Computed values

Crystal; Symmetry; Case; Functional; Result
willemite-II Si3N4; -; compare: structure; PBEsol against the same structure relaxed again; PBEsol total energy minus that of the lower structure in the attempt's report 84 meV atom⁻¹
calcium titanium fluoride Ca2TiF6; P-31m; -; r2SCAN+U; volume 14.3 Å3/atom
barium iron ruthenium germanide Ba2Fe3RuGe4; C2; -; DFT (r2SCAN); calculated band gap 0.00 eV
copper platinum chromium sulfide CuPt3CrS5; P1; -; r2SCAN+rVV10; volume 17.6 Å3/atom